Calculated properties

compound & space group & case & theory & result \\
\hline
Mg2 O7 Zn5 & C2/m & point defect $\mathrm{Cd_{Zn}}$ (site 1 of 3), on 1 of 15 sublattice sites & DFT (PBEsol) & substitution energy 1.06 eV \\
Hf1 S8 Sn3 & R$\bar{3}$m & - & DFT (PBEsol) & highest zone-centre vibration of the computed cell 329.7 cm⁻¹; energy of mixing from SnS2 and HfS2 in the Fd-3m structure 49.85 meV/atom \\